Lu₂NiO₄ [Fmmm] | r²SCAN+rVV10 (remark: doubtful: it includes the strain energy of another functional's geometry) | energy of formation: -2.88 eV per atom
CrGaF₆ [R3̄] | DFT-PBEsol (remark: without LO-TO splitting) | top optical phonon: 637 cm⁻¹
NbIr [P4/mmm], -0.8% biaxial strain in the (100) plane | PBEsol+DMFT | largest lasting moment of a d shell in the paramagnet: 0.092 μB | largest instantaneous moment of a d shell: 1.714 μB | mass enhancement of the quasiparticles: 1.076
Ni₃AuSn₂ [P6/mmm], P6/mmm-type order, 33% pairs of dissimilar atoms | DFT (r2SCAN) (remark: doubtful) | density of states within about 0.4 eV of the Fermi level: 0.534 states/eV per atom | energy relative to the P6/mmm order with 67% unlike pairs: -22.12 meV/atom